Simulation summary

When MoO2Cl2 adsorbed on a full inhibitor layer of butanoic acid (bound by nPrCOOH + NH2* → C4H7O2* + NH3; 4.3 per nm²), less one molecule per cell, on a-Si3N4 slab terminated by NH2 (4.3 nm⁻²) and NH (4.3 nm⁻²) (1.16 nm² cell) is calculated with optB88-vdW//r2SCAN+rVV10 (remark: not checked against measurements; one patch of a glass that a learned potential made; the slab has a lower form), the energy change on adsorption of the intact molecule (negative if bound) is -0.88 eV. When CF3C2H4SH adsorbed on methylated a-SiO2 representing SiOCH, with surface densities of 2.8 nm⁻² for Si-CH3 and 1.4 nm⁻² for OH (1.45 nm² cell) is calculated with optB88-vdW//r2SCAN+rVV10 (remark: not checked against measurements; one patch of a glass that a learned potential made; the slab may have a lower form), the energy change on adsorption of the intact molecule (negative if bound) is -0.91 eV. We ran optB88-vdW//r2SCAN+rVV10 on tricarbonyl(trimethylenemethane)ruthenium adsorbed on a full inhibitor layer of ethanol (bound by EtOH → C2H5O* + ½ H2; 6.7 per nm²) on bare TiN(100) (1.78 nm² cell) (remark: not checked against measurements; its electronic state is in doubt) and found that its energy change on adsorption of the intact molecule (negative if bound) is -0.53 eV. We ran optB88-vdW//r2SCAN+rVV10 on Mo(CO)6 adsorbed on a full inhibitor layer of octylphosphonic acid (bound by OctPO3H2 → PC8H18O3* + ½ H2; 5.4 per nm²) on clean W(110) (1.48 nm² cell) (remark: not checked against measurements) and found that its energy change on adsorption of the intact molecule (negative if bound) is -0.71 eV. When tricarbonyl(2,3-dimethylbutadiene)ruthenium adsorbed on bare Ru(0001) (1.01 nm² cell) is calculated with optB88-vdW//r2SCAN+rVV10 (remark: not checked against measurements), the energy change on adsorption of the intact molecule (negative if bound) is -3.22 eV. When tetrakis(tert-butoxo)hafnium adsorbed on a full inhibitor layer of butylphosphonic acid (bound by BuPO3H2 + OH* → PC4H10O3* + H2O; 3.3 per nm²) on OH-terminated amorphous HfO2 (6.7 OH nm⁻²) (1.19 nm² cell) is calculated with rev-vdW-DF2//r2SCAN+rVV10 (remark: not checked against measurements; crowded by its periodic images; one patch of a glass that a learned potential made), the energy change on adsorption of the intact molecule (negative if bound) is -0.88 eV. We ran optB88-vdW//r2SCAN+rVV10 on RuO4 adsorbed on amorphous Al2O3 with 7.2 F per nm² (1.11 nm² cell) (remark: not checked against measurements; one patch of a glass that a learned potential made; the slab has a lower form) and found that its energy change on adsorption of the intact molecule (negative if bound) is -0.90 eV.